Simulation summary

Q: What does r²SCAN give for WPdB in Cmcm?
A: The density of states at the Fermi level is 0.38 per eV per atom.

Task: estimate the r²SCAN result for SrNi₂Ga₂ in Fddd.
Answer: 3d orbital population per Ni atom (occupied states) 8.9, centre of gravity of the occupied Ni 3d states with respect to the Fermi energy -1.88 eV, 4s orbital population per Ga atom (occupied states) 1.4, centre of gravity of the occupied Ga 4s states with respect to the Fermi energy -6.49 eV, 4p orbital population per Ga atom (occupied states) 2.5 and centre of gravity of the occupied Ga 4p states with respect to the Fermi energy -2.55 eV

Q: What does r²SCAN give for InGa₁₄Bi in Amm2?
A: The Ga–Ga nearest-neighbor distance is 2.66 Å, the shortest Ga–Bi distance is 2.92 Å and the shortest In–Ga distance is 2.95 Å.

Q: What does r²SCAN give for NbCoRhPt in Pmmm?
A: The niobium 4d density of states at the Fermi energy per eV per niobium atom is 0.39, the cobalt 3d density of states at the Fermi energy per eV per cobalt atom is 0.34, the rhodium 4d density of states at the Fermi energy per eV per rhodium atom is 0.21 and the platinum 5d density of states at the Fermi energy per eV per platinum atom is 0.16.

Task: estimate the r2SCAN+rVV10 result for K₆Cl₅F in C2/m.
Answer: atomic volume 28 Å³ per atom

Task: estimate the r²SCAN result for NaMnS₂ in Pmn2₁.
Answer: shortest Mn–S distance 2.35 Å and shortest Na–S distance 2.82 Å

Task: estimate the r²SCAN result for Zr₆IrPd₅ in Immm.
Answer: real part ε_1 of the complex permittivity for 633 nm light -9.3 and ε″(633 nm) 12

Task: estimate the r²SCAN result for Sc₆Te₃SeS₂ in C2/m.
Answer: density of states at the Fermi level 0.39 per eV per atom